Computed values

Q: What does transition-state theory on r2SCAN+rVV10 give for the reaction O-H* + MoCl5 → O-MoCl4* + HCl at a full inhibitor layer of pivalic acid (bound by tBuCOOH + OH* → C5H9O2* + H2O; 2.8 per nm²) on a-SiO₂ (4.1 OH/nm²) (1.45 nm² periodic slab, gas held at 10 Pa) (remark: not checked against measurements; one patch of a glass that a learned potential made; the slab has a lower form; with estimated vibrations)?
A: The log₁₀ of the Arrhenius prefactor for the surface reaction starting from the adsorbed state, in s⁻¹, at 400 °C is 13.2 and the log10 of the forward rate constant from the adsorbed state (s⁻¹) at 400 °C is -0.9.